{"formula": "TaN", "sg": "P-6m2", "case": "P migration by the interstitial mechanism, at rest P takes a site of N and pushes that atom out, at the highest saddle for diffusion in three dimensions, P next to 2 N and 3 Ta", "xc": "r2SCAN", "minimum P-N distance [Å]": 1.77, "minimum P-Ta distance [Å]": 2.11, "d(P–nearest ideal N site) [Å]": 1.49, "P jump distance [Å]": 1.64}